crystal	symmetry	experiment	method	remark	formation energy from the elements [eV atom⁻¹]
MgCdZnS3	P3m1	-	PBE+D3(BJ)	doubtful: it includes the strain energy of another functional's geometry	-1.0
B20 NiSi	P213	NiSi (Pnma): formation enthalpy = -20.6 kcal/mol (298 K)	optB86b-vdW	-	-0.4
intermetallic Mn₂NiHgAl₄	Pmmm	-	PBE	-	-0.2
W₃P (tungsten phosphide)	I4̄2m	-	PBEsol	-	-0.2
silver indium ditelluride	R3m	AgInTe2 (I-42d): formation enthalpy = -123 kJ/mol	PBE	-	-0.2
GaAlNP	Cm	-	MACE-MPA-0 (machine-learned potential)	-	-0.6
Sn₂GeSiO₈	Pmmm	-	PBE	-	-1.8
InGaO₂ (indium gallium oxide)	P6₃/mmc	-	PBEsol	-	-1.5
MoPtTe4	P2/m	-	LDA	doubtful: it includes the strain energy of another functional's geometry	-0.1
Ga₄As₃Sb	Pmm2	-	PBE	-	-0.3
GaAlAs₂ (gallium aluminum arsenide)	Cc	-	PET-OMAD-S (machine-learned potential)	-	-0.4
Mo₂VSnS₈ (molybdenum vanadium tin sulfide)	P6̄m2	-	LDA	doubtful: it includes the strain energy of another functional's geometry	-0.9